## clean Ru(0001) surface, tetrakis(dimethylamido)titanium adsorbed, surface cell area 1.01 nm²
r2SCAN+rVV10 results
remark: crowded by its periodic images
change in the cell's dipole moment on adsorption (positive if its positive end points outward): 1.06 e Å
ΔΦ_ads: -1.94 eV
zero-point energy correction to the adsorption energy: 0.04 eV
harmonic entropy change of adsorption, ΔS_ads(250 °C, 1 bar): -303 J/(mol K)